Calculated properties

Crystal & Symmetry & Theory & Result \\
\hline
Sc3Pd4Zn4 & Immm & r²SCAN & plasma energy 3.88 eV; root mean square (RMS) electron velocity on the Fermi surface 4.39 ×10⁵ m/s; ρλ 15.6 ×10⁻¹⁶ Ω m²; minimum plasma frequency 3.65 eV; largest principal value of ω_p 4.30 eV; figure of merit ρλ along the optimal transport axis 12.0 ×10⁻¹⁶ Ω m² \\
Ca4Zn3Al & R-3m & r²SCAN & elastic shear modulus 23.9 GPa; Young's modulus 58.9 GPa; Poisson's ratio (μ) 0.23; volumetric mass density 3.21 g/cm³; bulk modulus B 37.0 GPa; A_U 1.6 \\
ordered V3Ge0.5Si0.5 & Pm-3 & r²SCAN & position of the reflectivity dip 400 nm; R at the reflectance dip 57 % \\
Sr5GaSi2 & I4/mcm & r²SCAN & ΔH_f -0.45 eV/atom \\